Calculated properties

F adatom on Si-terminated Mo3Si(110) at an F precoverage of 17.7 nm⁻² (supercell area of 1.35 nm²) was studied in rev-vdW-DF2 (remark: the surface itself rearranges; the layer rearranges into a higher form than its reference, and a lower one may exist), where its shortest F–Si bond length between adsorbate and surface equals 1.71 angstrom and its shortest F–Mo bond length between adsorbate and surface equals 2.18 angstrom.
A Ga atom (bonded to 4 O at 1.83 to 1.88 Å) (the lower in coupling of 2 such) in Ga2O3 in the amorphous phase (undefected host, quenched structure no. 6) was studied in r2SCAN with semicore states (remark: such values missed their lab check; a learned potential made the glass), where its ⁷¹Ga quadrupolar coupling constant C_Q equals 9.4 MHz.
Within r2SCAN+rVV10, the etch step (*Ge)GeF3 + H2O(g) → *GeH + GeF3(OH)(g) (H2O breaking the last Ge-Ge back bond; once the site has reacted with 2 F2) on (110) surface of germanium with every outermost atom terminated by a single fluorine atom (cell area 1.36 nm²) (remark: may include the relief of strain in an etched pit; other bonds change too) is found to have an interatomic distance between the newly bonded Ge and H atoms in the product of 1.52 angstrom.
Within r2SCAN meta-GGA, Cu in place of Si at the coincident-lattice interface between the Si-terminated (111) face of NiSi2 and the N-terminated (111) face of TiN (on the highest-compression Si site, 1 solute per 0.88 nm², 7:12 surface-cell ratio, 10.9° in-plane rotation, TiN under -2.8% and -2.8% strain) (remark: not checked against measurements; an idealized interface, with no sites tried inside the TiN) is found to have an impurity segregation energy with respect to a substitutional lattice site in bulk NiSi2 (negative if bound) of 1.90 eV.